Computed values

## Cu$_2$TaNbO$_6$ (R3), using the Na$_2$TaNbO$_6$ cell parameters
DFT-PBE results
remark: doubtful
hole mass (harmonic mean over directions): 3.637 m_e

## SnGeCO (R3m)
revPBE results
hole mass (harmonic mean over directions): 0.560 m_e

## γ-TaNO, uniaxial strain ε = +1.6% along [001]
DFT-PBE results
remark: doubtful
hole mass (harmonic mean over directions): 1.134 m_e

## Ga$_2$Al$_2$B$_3$As$_7$ (I$\bar{4}$m2), at 10 GPa
DFT-PBEsol results
hole mass (harmonic mean over directions): 0.207 m_e

## TiSiO$_4$ (titanium orthosilicate) (I4$_1$md)
DFT-PBEsol results
hole mass (harmonic mean over directions): 1.544 m_e

## GaAlO$_3$ (R3), +0.75% (0001) biaxial strain
DFT-PBE results
hole mass (harmonic mean over directions): 2.238 m_e
energy relative to the unstrained cell: 1.476 meV/atom
mean in-plane stress, positive in tension: 3.559 GPa

## YScGa$_2$N$_4$ (Cm)
DFT-r2SCAN results
remark: doubtful
hole mass (harmonic mean over directions): 0.601 m_e

## SbTaO$_4$ (Cmmm)
DFT (LDA) results
remark: doubtful
hole mass (harmonic mean over directions): 1.369 m_e

## NaLiS$_2$ (P3m1), +0.75% (0001) biaxial strain
PBE+D3(BJ) results
hole mass (harmonic mean over directions): 1.498 m_e

## YAl2N3 (Cm)
DFT-PBE results
hole mass (harmonic mean over directions): 2.721 m_e

## Ge$_5$STe$_4$ (Cm), +1.2% (001) biaxial strain
DFT (LDA) results
hole mass (harmonic mean over directions): 0.308 m_e

## Cu$_2$InGaO$_4$ (P2/m), uniaxial [100] strain of -3%, laterally clamped
PBEsol+D3(BJ) results
remark: doubtful
hole mass (harmonic mean over directions): 1.007 m_e

## AlSb (aluminum antimonide) (F$\bar{4}$3m), uniaxial strain ε = -0.5% along [111]
PBE+D3 results
hole mass (harmonic mean over directions): 0.177 m_e
measured: unstrained AlSb (zincblende, F-43m): hole mass = 0.4 m_e (300 K)

## MoSSe, sheet
DFT-PBEsol results
hole mass (harmonic mean over directions): 0.621 m_e

## γ-silicon nitride (Fd$\bar{3}$m)
DFT-PBE results
remark: doubtful
hole mass (harmonic mean over directions): 0.762 m_e

## SnSi$_7$C$_8$ (Cm), uniaxial strain ε = -1.5% along [001]
DFT-PBE results
hole mass (harmonic mean over directions): 0.758 m_e
energy relative to the unstrained cell: 3.261 meV/atom
uniaxial stress, positive in tension: -6.197 GPa

## In$_6$P$_5$As (Cm)
DFT-r2SCAN results
hole mass (harmonic mean over directions): 0.162 m_e

## Sr$_2$TiSnO$_6$ (P4/mmm)
DFT-PBEsol results
remark: doubtful
hole mass (harmonic mean over directions): 1.104 m_e

## SnSi$_6$C$_7$ (R3m), uniaxial strain ε = -0.75% along [0001]
GFN1-xTB (tight binding) results
hole mass (harmonic mean over directions): 3.639 m_e

## α-Cs3Sb2Cl9 (P321), at 6 GPa
DFT-PBEsol results
hole mass (harmonic mean over directions): 0.785 m_e

## PbSi$_2$C$_3$ (Imm2), uniaxial [010] strain of +2.4%, laterally clamped
mBJ results
hole mass (harmonic mean over directions): 0.845 m_e

## Mg$_2$SnSiN$_4$ (I$\bar{4}$), uniaxial strain ε = +0.8% along [001]
DFT-PBE results
hole mass (harmonic mean over directions): 1.116 m_e
energy relative to the unstrained cell: 0.218 meV/atom
uniaxial stress, positive in tension: 0.729 GPa

## 24R-silicon carbide, +3% (0001) biaxial strain
GFN1-xTB (tight binding) results
hole mass (harmonic mean over directions): 0.761 m_e
energy relative to the unstrained cell: 29.44 meV/atom
mean in-plane stress, positive in tension: 13.24 GPa
measured: unstrained SiC (phase not stated): hole mass = 1 m_e (mean value)

## Pb$_2$ZrTiO$_6$ (PZT 50/50) (P4mm)
DFT (LDA) results
hole mass (harmonic mean over directions): 0.528 m_e